## ZrSnGeSi<sub>3</sub>N<sub>8</sub> (space group R3m)
GLLB-SC results
calculated E<sub>g</sub>: 2.17 eV

## CaHgPbSe<sub>3</sub> (space group P-6)
WC results
calculated smallest direct gap: 0.678 eV

## CdAgCu<sub>2</sub> (space group P4/mmm)
PET-OMAD-S (machine-learned potential) results
formation energy from the elements: 0.06 eV per atom

## HfFe<sub>2</sub> (space group Fd-3m)
GGA-PBEsol results
remark: without LO-TO splitting
top zone-centre optical mode: 364 1/cm